Calculated properties

Crystal; Symmetry; System; Method; Average outward displacement of the defect's nearest neighbors [Å]; Largest displacement of a host atom [Å]
monoclinic SnGeSiN4; Cm, monoclinic; neutral germanium-on-tin antisite defect (GeSn), 28-atom cell; PBE; -0.091; 0.113
SnSi7; P3m1; neutral Si vacancy (site 7 of 7), 32-atom cell; PBEsol; -0.113; 0.402
orthorhombic ZrPtSi; Pnma, orthorhombic; neutral platinum vacancy (VPt), 24-atom cell; PBE; -0.084; 0.111
trigonal MoTiSe2Te2; P3m1, trigonal; neutral tellurium-on-selenium antisite defect (TeSe) (next to 3 Mo), 24-atom cell; r2SCAN+D3(BJ); 0.054; 0.054
monoclinic ordered Mg0.75Zn0.25O; C2/m, monoclinic; neutral magnesium vacancy (VMg) (site 2 of 2), 32-atom cell; PBEsol; 0.148; 0.158
monoclinic BaB2S4; Cc, monoclinic; neutral boron-on-sulfur antisite defect (BS) (site 1 of 4), 28-atom cell; PBEsol; -0.096; 0.890
trigonal CoNi2Si6; P-3m1, trigonal; neutral silicon-on-nickel antisite defect (SiNi), 36-atom cell; PBEsol; 0.096; 0.104
CdZnS2; R3m; neutral Zn vacancy, 28-atom cell; PBEsol; 0.006; 0.199
vacancy-ordered double perovskite Rb2SnCl6; -; neutral chlorine-on-tin antisite defect (ClSn), 36-atom cell; PBEsol; -0.002; 0.318
β-Ge3N4; P63/m; neutral Ge vacancy, 28-atom cell; PBEsol; 0.021; 0.236
monoclinic Sn3GeSi2N8; Pm, monoclinic; neutral silicon vacancy (VSi) (site 2 of 2), 28-atom cell; PBEsol; 0.186; 0.520
cubic ordered Ta0.75Nb0.25; Fm-3m, cubic; neutral tantalum vacancy (VTa) (next to 8 Ta), 32-atom cell; PBEsol; -0.133; 0.133
cubic NbO; Pm-3m, cubic; neutral niobium vacancy (VNb), 24-atom cell; PBEsol; 0.025; 0.067
trigonal WMoSTe3; P3m1, trigonal; neutral tellurium vacancy (VTe) (site 3 of 3), 24-atom cell; rVV10; 0.025; 0.113
spinel CdIn2O4; -; neutral cadmium-on-indium antisite defect (CdIn), 28-atom cell; PBEsol; 0.065; 0.067
rhombohedral ordered Ga0.5Al1.5O3; R3, rhombohedral; neutral oxygen vacancy (VO) (site 2 of 2), 40-atom cell; PBEsol; -0.032; 0.151